Simulation summary

optB86b-vdW gives Ag2Sr3O4Cl2 (I4/mmm) a magnetization M of 0.00 μ_B/atom.

HSE06 predicts that Ba2TiSi2O8 (P4bm) has a computed E_g of 5.85 eV.

DD-r²SCANH with spin-orbit coupling predicts that CaCuI₃ (No. 12) has a difference between the lowest direct and fundamental band gaps (E_dir − E_g) in DD-r2SCANH of 0.05 eV.

G0W0 with the Bethe-Salpeter equation (from r²SCAN) gives alpha-sodium hydroxide a computed G0W0+BSE optical gap of 5.62 eV, a lowest G₀W₀-BSE excitation energy at Q = 0 of 5.62 eV and a computed exciton binding energy E_b accounted for in the optical band gap of 1.26 eV.

r²SCAN with the coupling to phonons predicts that La₂Pd₂Pb (No. 127) has a r2SCAN Sommerfeld coefficient of 8.47 mJ/(mol K²).

HSE06 gives TlBiO₂ (No. 13) a computed lowest direct bandgap of 2.61 eV and a density of 7.85 g/cm3.

r²SCAN+rVV10 predicts that Rb₂NaScI₆ (No. 225) has an effective mass of electrons of 2.41 m_0.

r²SCAN predicts that Mo₂RuB₂ (No. 71) has a density of 9.40 g/cm3, a decomposition energy ΔE_d (compound minus competing phases) of 42 meV atom⁻¹, a crystal binding energy relative to isolated atoms of 6.37 eV/atom and an electronic density of states at the Fermi level N(E_F) of 0.42 per eV per atom.

r²SCAN+rVV10 predicts that Y₈Ru₄N₃ (No. 123) has a density of 7.05 g/cm3, a crystal binding energy relative to isolated atoms of 6.04 eV/atom and an electronic density of states at the Fermi level N(E_F) of 0.43 per eV per atom.

r²SCAN gives K₃V₃O₆(AsO₄)₂ (No. 157) a magnetization M of 0.00 μ_B/atom.

r²SCAN gives CsLaZnTe₃ (No. 63) a high-frequency relative permittivity of 5.83.

r²SCAN+D4 predicts that Zn2Ge2As3P (Fmm2) has a ΔH_f of -0.21 eV/atom.

r²SCAN predicts that Na2H4Te2O7 (P-1) has an atomic volume of 13.0 Å3/atom.

HSE06 predicts that Hg2MoO4 (C2/c) has a computed lowest direct bandgap of 3.25 eV.

optB86b-vdW predicts that Li₂SnO₂ (No. 11) has a ΔH_f of -1.68 eV/atom.

r²SCAN gives Zr₃Cd (No. 221) a density of 7.27 g/cm3, a decomposition energy ΔE_d (compound minus competing phases) of 18 meV atom⁻¹ and an electronic density of states at the Fermi level N(E_F) of 0.76 per eV per atom.

r²SCAN+rVV10 predicts that AgScTe₂ (No. 164) has a magnetization M of 0.00 μ_B/atom.

linear response in PBEsol predicts that BaCuP (No. 194) has an electron-phonon interaction constant λ of 0.18.

r²SCAN gives Ti₂Cu₂In (No. 127) (wavelength: 300, thickness: 10) a colour coordinate b* of 4, a CIE 1976 a,b chroma of 4, a flat-surface solar absorptance of 42 %, a visible light transmittance of a film 10 nm thick of 21 %, a spectral bandwidth of optical hyperbolicity of 0.01 eV and a reflectance difference between polarizations at 300 nm of 7 points.

r²SCAN predicts that LiBeSb (No. 186) has a high-frequency relative permittivity of 11.72, a lowest optical phonon frequency at Γ of 96 cm⁻¹, a top of the phonon spectrum at Γ with the LO–TO correction applied of 460 cm⁻¹ and a reciprocal effective permittivity for polarons (1/ε∞ − 1/ε0) of 0.0262.

HSE06 predicts that LiCuS (P63/mmc) has a computed E_g of 2.15 eV. Experiment gives LiCuS (phase not stated) an optical gap of 2.5 eV (forbidden direct transition assumed, sputtered film, optical transmission and reflection).

r²SCAN+rVV10 gives Rb2Pt3Te4 (Fmmm) an effective mass of electrons of 0.50 m_0.

phonons alone in PBEsol, at 300 K predicts that NaPd₃HgS₂ (No. 166) has an electron λ_mfp(300 K) of 18.2 nm.

r²SCAN+U gives ZnMnF₄ (No. 115) an atomic volume of 11.5 Å3/atom.